chalcopyrite BeSnAs2 (temperature: 900, bands: hse06, carriers: holes, doping: 19) was studied in r2SCAN's bands fitted to HSE06's (without spin-orbit coupling), where its HSE06 bandgap used in the calculation equals 1.26 eV.

Mo2SbAs3O12 (#6) (temperature: 900, bands: hse06, carriers: electrons, doping: 19) was studied in r2SCAN's bands fitted to HSE06's (without spin-orbit coupling), where its HSE06 bandgap used in the calculation equals 3.11 eV.